formula  symmetry  system  functional  remark  result
Ni3In2Te2  C2/m  -  PET-OMat-S (machine-learned potential)  -  lowest q = 0 optical phonon frequency ν_opt (minus sign if imaginary) 62.01 cm-1
CoPd4Zn  P4/mmm  -  r2SCAN  doubtful: the cell isn't fully relaxed  volume 14 Å³ per atom
Rb2PbCl4  C2/m  -  PET-OMat-S (machine-learned potential)  doubtful: it relaxed to a cell whose proportions differ from the given one's by over 8%  G_VRH 6.79 GPa; VRH-averaged elastic modulus E 17.40 GPa; VRH Poisson's ratio 0.281; longitudinal sound speed in the polycrystalline material 2.527 km/s; vt (polycrystal) 1.395 km/s; θD^el 141.0 K
CrSiO3  Pmma  FM configuration  PBEsol+SOC  -  largest local spin magnetic moment μ_spin 3.578 μ_B; magnitude of the largest atomic orbital magnetic moment 0.014 μ_B
Ag2CuS2  P2_1/c  under 8 GPa pressure  PET-OMat-S (machine-learned potential)  -  volume 17 Å³ per atom
NbVFe6  P-6m2  -  r2SCAN  doubtful: it relaxed to a cell whose proportions differ from the given one's by over 8%; without LO-TO splitting  maximum zone-center phonon frequency (no LO-TO splitting) 305 cm-1
Ca2ScPd4Ge3  P-4m2  -  LDA  -  DOS near EF (about ±0.2 eV) 0.523 states/eV per atom
Ba3V2O7  I4/mmm  -  r2SCAN  -  net spin moment 0.2 μB/atom